DFT results

According to PET-MAD-S 1.6 (machine-learned potential), ZrGa2-type Al2Ti (remark: without LO-TO splitting) has an ω_max(Γ) of 354 1/cm.